First-principles data

Calculations on a Zn atom (neighbours O at 1.98, 2.05 and 2.16 Å; H at 1.67 Å; nearest metal Zn at 2.85 Å; 1.67 Å from the defect) at interstitial H (charge -1; as H on metal; nearest metals Zn at 1.7 Å, Zn at 1.7 Å, Zn at 2.2 Å, Zn at 2.8 Å and Zn at 3.4 Å) in gallium zinc oxide (amorphous, 1 Ga per 5 Zn) with LAK ΔSCF on r²SCAN geometries (remark: not checked against measurements; a learned potential made the glass; usually not the lowest form at this charge; without the cell's charged background, about 0.2 eV higher per unit of positive charge) yield a Zn 2p core-level shift (CLS) from the mean Zn binding energy in the pristine film of 0.19 eV.
With HSE06 ΔSCF on r²SCAN geometries, we obtain for a Zn atom (neighbours O at 1.86, 1.88 and 1.93 Å; nearest metal Zn at 2.86 Å; 2.34 Å from the defect) at an O vacancy (charge +2; the missing O was bonded to 2 In and 2 Zn; nearest metals Zn at 2.1 Å, Zn at 2.3 Å, In at 2.4 Å, In at 2.4 Å and Zn at 2.8 Å) in amorphous In-Zn oxide (In:Zn = 1:2) (remark: not checked against measurements; a learned potential made the glass; includes a lasting rearrangement of the glass; without the cell's charged background, about 0.2 eV higher per unit of positive charge) a Zn 2p core-level shift (CLS) from the mean Zn binding energy in the pristine film of 0.84 eV.
With HSE06 ΔSCF on r²SCAN geometries, we obtain for a Zn atom (neighbours O at 1.90, 1.94 and 1.99 Å; H at 1.73 Å; nearest metal Ga at 2.63 Å; 1.73 Å from the defect) at an O vacancy with one H 2.8 Å away (charge -1; as H on metal; the missing O was bonded to 2 Ga and 1 Zn; the metals nearest to the vacant site are Ga at 1.5 Å, Ga at 1.5 Å, Zn at 2.6 Å, Ga at 3.5 Å and Zn at 3.5 Å) in gallium zinc oxide (amorphous, 2 Ga per 1 Zn) (remark: not checked against measurements; a learned potential made the glass; metals trap two of the electrons; without the cell's charged background, about 0.2 eV higher per unit of positive charge) a Zn 2p core-level shift (CLS) from the mean Zn binding energy in the pristine film of -0.45 eV.
Calculations on a Zn atom (with a share of the trapped electrons; neighbours O at 1.95 and 1.95 Å; nearest metal In at 2.60 Å; 4.07 Å from the defect) at interstitial H (charge -1; as a hydroxyl; nearest metals Zn at 2.5 Å, Zn at 2.5 Å, Zn at 2.6 Å, Zn at 2.7 Å and In at 2.9 Å) in indium zinc oxide (amorphous, 1 In per 5 Zn) with HSE06 ΔSCF on r²SCAN geometries (remark: not checked against measurements; a learned potential made the glass; it may ionize in a larger cell; metals trap two of the electrons, and in HSE06 such forms are almost never as stable as charge +1; includes a lasting rearrangement of the glass; without the cell's charged background, about 0.2 eV higher per unit of positive charge) yield a Zn 2p core-level shift (CLS) from the mean Zn binding energy in the pristine film of 0.05 eV.
Calculations on a Zn atom (with a share of the trapped electrons; neighbours O at 1.93, 1.98 and 2.08 Å; nearest metal Zn at 2.43 Å; 1.8 Å from the defect) at an O vacancy (charge 0; the missing O was bonded to 1 Ga and 3 Zn; nearest metals Zn at 1.4 Å, Zn at 1.8 Å, Zn at 1.8 Å, Ga at 3.2 Å and Zn at 3.2 Å) in gallium zinc oxide (amorphous, 1 Ga per 2 Zn) with HSE06 ΔSCF on r²SCAN geometries (remark: not checked against measurements; a learned potential made the glass; includes a lasting rearrangement of the glass) yield a Zn 2p core-level shift (CLS) from the mean Zn binding energy in the pristine film of -0.12 eV.